Compound, Symmetry, Method, E_form [eV/atom]
Nb2Se3S, P3m1, LDA, -0.95